Computed values

| compound | symmetry | system | functional | onset of strong absorption (10 per μm) [eV] | reflectance at 589 nm [%] | refractive index at 589 nm | extinction coefficient at 589 nm | refractive index at 193 nm | extinction coefficient at 193 nm |
|---|---|---|---|---|---|---|---|---|---|
| TiZr2S5Se | Cm | -2.25% biaxial strain in the (001) plane | r2SCAN+D3(BJ) | 1.455 | 39.74 | 3.645 | 1.619 | 1.974 | 1.913 |
| Y2ZnSnO6 | C2/m | at 2.5 GPa | DD-RSH-CAM | 7.286 | 9.390 | 1.884 | 0.000 | 2.218 | 0.023 |
| SnS2O8 | C2/m | - | DD-PBE0 | 7.657 | 5.274 | 1.596 | 0.000 | 1.740 | 0.000 |
| triclinic Sr2MgMoO6 | - | - | MS-PBEl | 3.095 | 18.62 | 2.518 | 0.000 | 1.715 | 0.042 |
| Al2SeSCl2 | Pm | +2.4% uniaxial strain along [010], other dimensions held | HSE06+D3 | 5.303 | 10.50 | 1.959 | 0.000 | 2.811 | 0.569 |
| ordered ZrAuAl0.25Ga0.75 | P-43m | - | mTASK | 1.501 | 47.84 | 5.158 | 1.278 | 1.365 | 1.790 |
| K2NiF4-type Ca2GeO4 | I4/mmm | +0.75% biaxial strain in the (100) plane | r2SCAN | 5.240 | 10.31 | 1.946 | 0.000 | 2.526 | 0.415 |
| Cu2CdSiSe2Te2 | C2 | - | HSE12 | 2.592 | 27.45 | 3.192 | 0.164 | 2.134 | 1.919 |
| calcite-type GaBO3 | R-3c | - | LAK | 7.164 | 8.164 | 1.800 | 0.000 | 2.090 | 0.077 |
| MgSnO3 | P4/mbm | - | HSE06 | 4.992 | 9.336 | 1.880 | 0.000 | 2.089 | 0.365 |
| SrMgO4 | C2 | +1.5% biaxial strain in the (100) plane, other dimensions held | PBEsol | 3.429 | 10.77 | 1.977 | 0.000 | 2.262 | 0.225 |
| LuSiNO2 | Imma | on the lattice of LuTiNO2 | r2SCAN | 3.870 | 17.25 | 2.420 | 0.013 | 2.683 | 1.133 |